crystal  case  theory  remark  ground-state QTAIM charge of W [e]  final-state partial charge on W from Bader analysis, including the charge of the core hole [e]  difference between the highest and lowest initial-state W 4f7/2 shifts of like atoms [eV]
bare W(110)  surface W atom (bonded to 10 W, and to Ga of the adsorbate; level with the adsorbate-free surface's top heavy atom; one of 3 alike) beside reacted GaMe3 (split into CH3Ga (on W) and 2 × CH3 (on W)), coverage 0.88 per nm²  r²SCAN on r²SCAN+rVV10 geometries  other products may be lower  -0.07  -0.70  0.23